DFT results

PET-OMat-S+D3(BJ) (machine-learned potential) gives an indium-on-magnesium substitution (InMg) in magnesium cadmium zinc oxide (MgCdZn$_{4}$O$_{6}$) (space group Pm) (1 in 4) a substitution energy of 2.8 eV.